First-principles data

pristine (-111) facet of m-HfO2, Cl atom (in Cl3Si; bonded to Si, and to Hf of the surface; Cl-Si 2.15 Å, Cl-surface Hf 2.93 Å) of the adsorbed product of the step SiCl3* → SiCl2* + Cl* (earlier: Si2Cl6 dissociates at its bond to SiCl3; SiCl3 = trichlorosilyl), at a coverage of 0.76/nm² | r2SCAN ΔSCF on r2SCAN+rVV10 geometries (remark: not checked against measurements; the product may have lower forms) | core-level Cl 2p3/2 binding-energy shift (relative to Cl bonded to Si in gaseous Si2Cl6): -2.22 eV | initial-state part of the Cl 2p3/2 shift (relative to Cl bonded to Si in gaseous Si2Cl6): -0.81 eV | final-state (screening) part of the Cl 2p3/2 shift (relative to Cl bonded to Si in gaseous Si2Cl6): -1.41 eV
pristine copper (111) substrate, Cl atom (bonded to 3 Cu of the surface) of the adsorbed product of the step WCl5 → WCl4* + Cl*, at a coverage of 1.14/nm² | RPBE ΔSCF on r2SCAN+rVV10 geometries (remark: not checked against measurements; may be in another magnetic state; the product may have lower forms) | core-level Cl 2p3/2 binding-energy shift (relative to Cl bonded to H in gaseous HCl, after adding the adsorbate-free surface's work function): -4.59 eV
a-SiO2 functionalized with OH at 4.1 groups/nm², Cl atom (bonded to Ta; Cl-Ta 2.26 Å) of intact adsorbed TaCl5, at a coverage of 0.69/nm² | r2SCAN ΔSCF on r2SCAN+rVV10 geometries (remark: not checked against measurements; one small patch, and a learned potential made the glass; the surface is metastable, as it has a lower form) | core-level Cl 2p3/2 binding-energy shift (relative to Cl bonded to Ta in gaseous TaCl5, a mean over 5 such atoms): -0.91 eV | initial-state part of the Cl 2p3/2 shift (relative to Cl bonded to Ta in gaseous TaCl5, a mean over 5 such atoms): -0.29 eV | final-state (screening) part of the Cl 2p3/2 shift (relative to Cl bonded to Ta in gaseous TaCl5, a mean over 5 such atoms): -0.62 eV
pristine (-111) facet of m-ZrO2, Cl atom (in Cl3Ge; bonded to Ge) of reacted GeCl4 (split into Cl3Ge (on O and Zr) and Cl (on Zr)), at a coverage of 0.75/nm² | PBEsol ΔSCF on r2SCAN+rVV10 geometries (remark: not checked against measurements; other products may be lower) | core-level Cl 2p3/2 binding-energy shift (relative to Cl bonded to Ge in gaseous GeCl4): -1.07 eV
β-phase Si3N4(0001) with F and NH densities of 6.0 and 6.0 per nm², Cl atom (bonded to Al; accepting an H bond from N) of intact adsorbed AlMe2Cl, at a coverage of 0.67/nm² | r2SCAN ΔSCF on r2SCAN+rVV10 geometries (remark: not checked against measurements) | core-level Cl 2p3/2 binding-energy shift (relative to Cl bonded to Al in gaseous AlMe2Cl): -1.32 eV | initial-state part of the Cl 2p3/2 shift (relative to Cl bonded to Al in gaseous AlMe2Cl): -0.22 eV | final-state (screening) part of the Cl 2p3/2 shift (relative to Cl bonded to Al in gaseous AlMe2Cl): -1.10 eV
pristine cobalt (0001) substrate, Cl atom (bonded to Mo, and to 3 Co of the surface) of intact adsorbed MoOCl4, at a coverage of 1.19/nm² | RPBE ΔSCF on r2SCAN+rVV10 geometries (remark: not checked against measurements; at best metastable, as a reacted form is lower) | core-level Cl 2p3/2 binding-energy shift (relative to Cl bonded to Mo in gaseous MoOCl4, after adding the adsorbate-free surface's work function): -2.07 eV